* orthorhombic C₂MnY [Cmcm, No. 63], spins up-down-up-down: HSE06 (remark: doubtful: it includes the strain energy of another functional's geometry) energy difference ΔE with respect to the FM-initialised solution 155.2 meV per Mn atom